Calculated properties

crystal	symmetry	case	method	remark	result
cubic nickel monoaluminide	No. 221	Ar trapped at a vacancy of Al, Ar coordinated by 8 Ni and 6 Al	RPBE on rescaled r2SCAN geometries	not checked against measurements; the small cell strains the interstitial, raising its energy; the lone vacancy reconstructs, with one Ni atom moved from its own site to a site of Al	vacancy trapping energy of interstitial argon neglecting zero-point energy (positive when trapping is favorable) 5.19 eV; trapping energy of interstitial argon at the vacancy (positive if trapping is favourable, including r2SCAN zero-point energy) 5.21 eV
cleavage of the Si–C bond in Si(OH)2F-CH2SiH3 (model cluster for SiC or SiCO) by aqueous OH⁻	-	associative pathway, 3 additional explicit waters, etchant concentration 1 mol/L	PBE0-D3(BJ)/SMD//B3LYP-D4	this method missed its lab check; the change with temperature is unreliable	log10 k (Eyring, per bond, k in s⁻¹, 80 °C, 1 M etchant) -4.4
gas-phase ligand substitution of TaI5 with SiH3N(CH3)2, giving Ta(N(CH3)2)I4 and releasing SiH3I	-	-	r2SCAN-D4//ωB97X-D3(BJ)	not checked against measurements	enthalpy of reaction at 298 K -41.6 kJ mol⁻¹
rhombohedral yttrium oxyfluoride	-	substitutional W on the Y site	r²SCAN	the spin is unsure	number of unpaired electrons (q = -4) 1; m_loc(W), q = +2, PAW-sphere projection 0.84 Bohr magnetons; m_loc(W), q = +1, PAW-sphere projection 1.71 Bohr magnetons; m_loc(W), q = -1, PAW-sphere projection 1.58 Bohr magnetons; m_loc(W), q = -2, PAW-sphere projection 2.34 Bohr magnetons; m_loc(W), q = -4, PAW-sphere projection 0.97 Bohr magnetons
CHCHCHCCH* → CHCHCHC* + CH* on Co/Si-terminated CoSi(100)	-	-	harmonic transition-state theory on optB88-vdW//rev-vdW-DF2	the same calculation in rev-vdW-DF2 missed its lab check on barriers	log₁₀ of the forward rate constant kf (s⁻¹) at 200 °C 0.4; log₁₀ of the forward rate constant kf (s⁻¹) at 300 °C 2.7; log₁₀ of the forward rate constant kf (s⁻¹) at 400 °C 4.3; log10 of the backward rate constant in site⁻¹ s⁻¹ at 300 °C and unit coverages 1.0
Si(001) with an overlayer of HfSiO4	-	Hf atom (bonded to 7 O at 1.98 to 2.32 Å; 7.1 Å into the amorphous HfSiO4 from the interface) in a stack	HSE	one small model of the interface	ground-state intrinsic atomic orbital (IAO) charge on the hafnium atom 1.66 e
monoclinic IGZO	No. 10	O self-interstitial next to substitutional Mg on the Zn site, row-ordered Ga/Zn, charge state +2, C1 symmetry	RPBE at r2SCAN's lattice	-	minimum O-O bond distance at the defect site 1.444 Å; interatomic distance d_Mg–O from the defect Mg, averaged over 3 adjacent O atoms 1.934 Å
gas-phase DEA pathway from Si(NH2)4 to the fragment anion NH2⁻ and its neutral counterpart Si(NH2)3	-	-	ωB97M-V//ωB97X-D3(BJ)	not checked against measurements	thermochemical reaction threshold ΔE(0 K) 4.25 eV
hexagonal aluminum nitride	No. 186	B4 structure, fully relaxed (pure) shear in the (0001)[1-100] system	r²SCAN	-	Al-N bond length (most elongated bond of this type) under a shear strain of 17.5% 1.941 Å; Al-N bond length (most elongated bond of this type) under a shear strain of 21% 1.953 Å; Al-N bond length (most elongated bond of this type) under a shear strain of 24.5% 1.964 Å; Al-N bond length (most elongated bond of this type) under a shear strain of 28% 1.968 Å; Al-N bond length (most elongated bond of this type) under a shear strain of 31.5% 1.968 Å; Al-N bond length (most elongated bond of this type) under a shear strain of 35% 1.948 Å
amorphous SiO2 surface bearing 4.1 OH per square nanometre	-	etch step (*O)3Si(OH) + COF2(g) → (*O)3SiF + COF(OH)(g) (COF2 replacing OH), one Si at the site coordinated before the step to O at 1.59, 1.61, 1.64 and 1.65 Å, 1.45 nm² simulation cell	HSE06-D3(BJ)//r2SCAN+rVV10	not checked against measurements; one patch of a glass that a learned potential made; one site of one small amorphous model; the surface is metastable, as it has a lower form	binding energy of the reactant on the surface before reaction (negative if bound) -0.43 eV; overall reaction energy, separated reactants to separated products -0.69 eV; ΔE from separated reactants to adsorbed products, prior to desorption -1.07 eV; energy of the desorbed gaseous product relative to its adsorbed state 0.38 eV
gaseous Co(CO)(NO)(CNMe)⁺	-	doublet, cation of: carbonyl(methyl isocyanide)(nitrosyl)cobalt	ωB97X-D3(BJ)	-	zero-point vibrational energy (ZPVE) 1.707 eV
L10 TiGa	No. 123	J ∥ [001] on (110), single crystal, Fuchs-Sondheimer-type diffuse surfaces with p = 0	r2SCAN + a Boltzmann size-effect model	not checked against measurements; its bulk resistivity comes from a calculation that missed its lab check	resistivity at 295 K for a film thickness of 5 nm 38.5 μΩ cm; resistivity at 295 K for a film thickness of 10 nm 31.7 μΩ cm; resistivity at 295 K for a film thickness of 20 nm 28.0 μΩ cm
CH3NHCH2* dissociation to CH3NHCH* + H* on Si-terminated RhSi(011), a MnP-type structure indexed with b < a < c	-	-	r2SCAN+rVV10//rev-vdW-DF2	not checked against measurements	reaction energy with each species adsorbed separately 0.36 eV
Ru_4 cluster on the clean TaC(100) surface	-	most stable cluster geometry obtained, surface reaction not included	GGA-PBEsol	the same calculation in r2SCAN+rVV10 missed its lab check; its magnetic state differs between methods	Eb/n relative to isolated adatoms (positive = attractive) 0.80 eV; E_detach (one atom to an isolated adatom) 1.14 eV; energy per atom relative to the bulk metal 1.30 eV; binding energy per atom relative to free atoms (positive = bound) 6.46 eV; binding energy relative to separate adsorbed clusters of 2 and 2 atoms (positive if bound) 1.22 eV
hcp Ru Σ7 (21-30)[0001] symmetrical tilt grain boundary with Ge impurity	-	Γ = 1/0.61 atoms/nm²	RPBE	only its sign in r2SCAN was checked against measurements; the host has moments that may be an artifact	change in Griffith work of interfacial separation per solute atom (Rice-Wang, negative if embrittling), solute kept at the site where cleavage finds it -0.93 eV
the reaction MoCl4(g) + 2 chd(g) → Mo(s) + 2 C6H6(g) + 4 HCl(g)	-	chd: 1,3-cyclohexadiene	rev-vdW-DF2	this method missed its lab check, putting depositions too far uphill	reaction energy from total electronic energies 0.09 eV; free energy change of the reaction at 200 °C, 1 bar of each gas -1.95 eV; free energy change of the reaction at 300 °C, 1 bar of each gas -2.30 eV; free energy change of the reaction at 400 °C, 1 bar of each gas -2.65 eV
NH3-promoted aqueous hydrolysis of the Si-Si bond of Si(OH)3-SiH3 (Si cluster model)	-	associative pathway, 3 additional explicit waters, etchant concentration 1 mol/L	LC-ωPBE-D3(BJ)/SMD//B3LYP-D4	this method missed its lab check	relative Gibbs energy of the pre-reactive complex (25 °C, separated reactants as zero) 12.7 kJ mol⁻¹; free energy of the Si–O bond-forming transition state TS1 relative to the isolated reactants at 25 °C 63.0 kJ mol⁻¹; ΔG for forming the first intermediate, an adduct, from the separate reactants at 25 °C 48.8 kJ mol⁻¹; free energy of the second transition state (Si–Si bond breaking) with respect to the isolated reactants at 25 °C 66.1 kJ mol⁻¹; second-intermediate free energy referenced to the free reactants (bond broken, entering group bonded to the centre, 25 °C) 36.4 kJ mol⁻¹; Gibbs free energy of TS3 (H transfer) relative to the separated reactants at 25 °C 37.8 kJ mol⁻¹
zinc blende gallium arsenide	No. 216	substitutional Gd on the Ga site, neutral defects at 1e20 cm⁻³	HSE06 (partly with r2SCAN force constants) + T-matrix and Boltzmann transport	the same calculation in r2SCAN missed its lab check; from a small supercell, whose images affect the defect strongly	lattice thermal conductivity suppression (1 − κL/κL,0) at room temperature 55 %; defect contribution to the thermal resistivity at room temperature 27 m K/kW
second transition state for cleavage of the Si–O bond in the SiO2 cluster model Si(OSiH3)F2-OSiH3 by HF2⁻ in water	-	3 further explicit waters, etchant at 1 mol/L, associative path; at this point: Si-F forms and 3 H transfers	B3LYP-D4/C-PCM	-	Si-O bond distance (bond to the leaving group) 1.684 Å; unsigned wavenumber of the imaginary mode 141 cm^-1; Si···F distance for the bond being formed 2.204 Å; angle between the incoming and leaving groups at the reaction center 177 degrees
reaction 3 Ir(C2H4)2Cp(g) + 10 SiH3Cl(g) → Ir3Si5(s) + 3 CpH(g) + 5 SiCl2(g) + 6 C2H4(g) + 27/2 H2(g)	-	-	r2SCAN+rVV10//rev-vdW-DF2	this method missed its lab check, putting depositions too far uphill	reaction energy from total electronic energies 2.34 eV; free energy change of the reaction at 200 °C, 1 bar of each gas -7.44 eV; free energy change of the reaction at 300 °C, 1 bar of each gas -9.30 eV; free energy change of the reaction at 400 °C, 1 bar of each gas -11.16 eV
pristine W(110)	-	reaction MoCl5 → MoCl5* (between the inhibitors) at a full inhibitor layer of 1-hexene (bound by BuCHCH2 → C6H11* + ½ H2; 3.4 per nm²), surface cell area 1.48 nm²	rev-vdW-DF2//r2SCAN+rVV10	not checked against measurements; the adsorbed precursor is ionized, so this holds only at about one per cell; the inhibitors move aside, over an unknown barrier; the top may be a constrained point on the way into the layer	energy barrier with respect to the adsorbed state 0.83 eV
gas-phase reaction e + (InBr3)2 → InBr3⁺ + InBr3 + 2e (dissociative ionisation)	-	-	PBE0-D3(BJ)//ωB97X-D3(BJ)	not checked against measurements	thermochemical reaction threshold ΔE(0 K) 11.20 eV
fcc nickel	-	substitutional Zn	RPBE	this method missed its lab check	relaxation volume 2.2 Å³; rate of change of formation energy with (111) in-plane biaxial tensile strain -35 meV/%; slope of defect formation energy vs. axial tensile strain, uniaxial stress in the [100] direction -7 meV/%
Sn(NMe2)4 adsorbed on bare anatase TiO2(101)	-	not dissociated, surface concentration 0.52E14 cm-2	ωB97M-V//r2SCAN+rVV10	not checked against measurements	ΔE_ads (negative means binding) -2.54 eV